Formula, Space group, Functional, Theoretical excess of the least direct gap over the band gap by DD-RSH-CAM [eV]
TaAg2RbSe4, #23, DD-RSH-CAM with spin-orbit coupling, 0.00
TaSrCs2O4F, #63, DD-RSH-CAM with spin-orbit coupling, 0.00
Ga2Cu2Li4Cs4Se5S3, #1, DD-RSH-CAM with spin-orbit coupling, 0.00
α-Bi2O5Se, -, DD-RSH-CAM with spin-orbit coupling, 0.05
Nb2CaO4, #60, DD-RSH-CAM with spin-orbit coupling, 0.16
MgCuLiSe2, #156, DD-RSH-CAM with spin-orbit coupling, 0.00
HfNa2GeO5, #14, DD-RSH-CAM with spin-orbit coupling, 0.00
Si3CO4, #63, DD-RSH-CAM, 0.02